Computed values

* δ′-LiAl3 (space group Pm-3m), (110) surface, ending in half a plane of Al over LiAl: DFT (r2SCAN) surface energy 0.94 J/m²